According to DFT-r2SCAN, an extra Cu atom in organosilicate glass (SiCOH) with one methyl group to three Si (charge -1, Fermi level at mid-gap, mean over cells' lowest sites) (remark: not checked against measurements; the glass is a bond-switching model) has a heat of solution relative to bulk Cu of 4.28 eV and a formation energy with μ_Cu set to the energy of an isolated Cu atom of 0.39 eV.
According to optB86b-vdW on r2SCAN geometries, Ru on Ta's site in Ta2N (P-31m) (rich limits set by the pure elements or spontaneous vacancies, ignoring other compounds) (remark: not checked against measurements) has a Ru impurity formation energy in the Ta-rich limit, referenced to bulk Ru of 2.15 eV and a Ru impurity formation energy in the N-rich limit, referenced to bulk Ru of 0.61 eV.